Computed values

## Mo2B (I4/m)
isotropic Eliashberg theory in PBEsol results
superconducting Tc within the isotropic approximation to Eliashberg theory: 9.4 K
expt.: Mo2B (I4/mcm): superconducting temperature = 4.74 K

## In2AlS4 (Fd-3m), spin-orbit: if heavy
isotropic Eliashberg theory in r2SCAN results
superconducting Tc within the isotropic approximation to Eliashberg theory: 0.2 K

## Ti2V3C5 (R-3m)
isotropic Eliashberg theory in r2SCAN results
superconducting Tc within the isotropic approximation to Eliashberg theory: 7.5 K

## LiAgSb (F-43m), spin-orbit: if heavy
Eliashberg theory (on r2SCAN's linear response, with PBEsol's spin-orbit correction) results
superconducting Tc within the isotropic approximation to Eliashberg theory: 0.4 K
anisotropic Migdal–Eliashberg critical temperature Tc (r²SCAN, SOC-corrected where applicable): 0.4 K
electron-phonon coupling constant λ: 0.45
r2SCAN logarithmically averaged phonon energy ħω_log, with the spin-orbit coupling correction if any: 9.9 meV
linear specific heat coefficient γel (r2SCAN, incl. any SOC correction): 4.21 mJ/(mol K²)
clean-limit London penetration depth (r2SCAN, with any spin-orbit correction): 41 nm

## Zr4Pd5Sb5 (I-4)
isotropic Eliashberg theory in PBEsol results
superconducting Tc within the isotropic approximation to Eliashberg theory: 0.0 K

## ZrNb2C3 (I4/mmm), spin-orbit: if heavy
isotropic Eliashberg theory in r2SCAN results
superconducting Tc within the isotropic approximation to Eliashberg theory: 14.3 K

## Li2RhH3 (Immm), spin-orbit: if heavy
isotropic Eliashberg theory in r2SCAN results
superconducting Tc within the isotropic approximation to Eliashberg theory: 0.7 K

## PdCdAs (I4/mmm)
isotropic Eliashberg theory in r2SCAN results
superconducting Tc within the isotropic approximation to Eliashberg theory: 0.0 K

## Si2Te3 (R-3m), spin-orbit: if heavy
Eliashberg theory (on r2SCAN's linear response, with PBEsol's spin-orbit correction) results
superconducting Tc within the isotropic approximation to Eliashberg theory: 4.5 K
anisotropic Migdal–Eliashberg critical temperature Tc (r²SCAN, SOC-corrected where applicable): 4.7 K
electron-phonon coupling constant λ: 0.85
r2SCAN logarithmically averaged phonon energy ħω_log, with the spin-orbit coupling correction if any: 9.7 meV
linear specific heat coefficient γel (r2SCAN, incl. any SOC correction): 10.46 mJ/(mol K²)
clean-limit London penetration depth (r2SCAN, with any spin-orbit correction): 69 nm

## TiNb2 (P-3m1)
isotropic Eliashberg theory in r2SCAN results
superconducting Tc within the isotropic approximation to Eliashberg theory: 11.9 K
expt.: TiNb2 (Im-3m): superconducting temperature = 9.3 K

## Ti3VMoC5 (R3m)
isotropic Eliashberg theory in r2SCAN results
superconducting Tc within the isotropic approximation to Eliashberg theory: 6.3 K

## ZnGa3Ge2Te2 (C2), spin-orbit: if heavy
Eliashberg theory (on r2SCAN's linear response, with PBEsol's spin-orbit correction) results
superconducting Tc within the isotropic approximation to Eliashberg theory: 1.0 K
anisotropic Migdal–Eliashberg critical temperature Tc (r²SCAN, SOC-corrected where applicable): 1.0 K
electron-phonon coupling constant λ: 0.53
r2SCAN logarithmically averaged phonon energy ħω_log, with the spin-orbit coupling correction if any: 10.6 meV
linear specific heat coefficient γel (r2SCAN, incl. any SOC correction): 11.16 mJ/(mol K²)
clean-limit London penetration depth (r2SCAN, with any spin-orbit correction): 85 nm

## Mg3B4O (R-3m)
isotropic Eliashberg theory in r2SCAN results
superconducting Tc within the isotropic approximation to Eliashberg theory: 17.0 K

## Ti3NbN4 (Pm-3m)
isotropic Eliashberg theory in r2SCAN results
superconducting Tc within the isotropic approximation to Eliashberg theory: 22.8 K

## Zr8Re (R-3), spin-orbit: if heavy
Eliashberg theory (on r2SCAN's linear response, with PBEsol's spin-orbit correction) results
superconducting Tc within the isotropic approximation to Eliashberg theory: 10.3 K
anisotropic Migdal–Eliashberg critical temperature Tc (r²SCAN, SOC-corrected where applicable): 10.4 K
electron-phonon coupling constant λ: 1.39
r2SCAN logarithmically averaged phonon energy ħω_log, with the spin-orbit coupling correction if any: 8.7 meV
linear specific heat coefficient γel (r2SCAN, incl. any SOC correction): 61.24 mJ/(mol K²)
clean-limit London penetration depth (r2SCAN, with any spin-orbit correction): 99 nm

## Mg2HfB6 (P6/mmm), spin-orbit: if heavy
Eliashberg theory (on r2SCAN's linear response, with PBEsol's spin-orbit correction) results
superconducting Tc within the isotropic approximation to Eliashberg theory: 1.5 K
anisotropic Migdal–Eliashberg critical temperature Tc (r²SCAN, SOC-corrected where applicable): 41.8 K
electron-phonon coupling constant λ: 0.43
r2SCAN logarithmically averaged phonon energy ħω_log, with the spin-orbit coupling correction if any: 52.3 meV
linear specific heat coefficient γel (r2SCAN, incl. any SOC correction): 5.49 mJ/(mol K²)
clean-limit London penetration depth (r2SCAN, with any spin-orbit correction): 46 nm

## Ti3Ru2RhSiP2 (Amm2), spin-orbit: if heavy
isotropic Eliashberg theory in r2SCAN results
superconducting Tc within the isotropic approximation to Eliashberg theory: 4.2 K

## L12 LaSn3 (Pm-3m)
isotropic Eliashberg theory in r2SCAN results
superconducting Tc within the isotropic approximation to Eliashberg theory: 6.4 K
expt.: superconducting temperature = 6.45 K (Cu3Au type)

## Nb5C4N (P-3m1)
isotropic Eliashberg theory in r2SCAN results
superconducting Tc within the isotropic approximation to Eliashberg theory: 4.7 K

## Mg4In (I4/m)
isotropic Eliashberg theory in r2SCAN results
superconducting Tc within the isotropic approximation to Eliashberg theory: 0.0 K

## ScCoB4 (Pbam)
isotropic Eliashberg theory in PBEsol results
superconducting Tc within the isotropic approximation to Eliashberg theory: 0.3 K

## Li4RhH5 (I4/m)
isotropic Eliashberg theory in PBEsol results
superconducting Tc within the isotropic approximation to Eliashberg theory: 4.4 K

## In3Se4 (R-3m)
isotropic Eliashberg theory in r2SCAN results
superconducting Tc within the isotropic approximation to Eliashberg theory: 1.9 K

## NbV2Si (P42/mmc), spin-orbit: if heavy
isotropic Eliashberg theory in r2SCAN results
superconducting Tc within the isotropic approximation to Eliashberg theory: 16.8 K